DFT results

compound	system	method	remark	result
the reaction CH3NCH2* → CH3NCH* + H* on Al/Ru-terminated RuAl(110)	-	RPBE//rev-vdW-DF2	not checked against measurements	reaction energy with each species adsorbed separately -0.56 eV
the reactant complex of the gas-phase ligand exchange YCp3 + AlH3 → YHCp2 + AlH2Cp	singlet	r²SCAN-D4//ωB97X-D3(BJ)	not checked against measurements	relative enthalpy ΔH at 298 K (isolated reactants taken as zero) -57.6 kJ mol⁻¹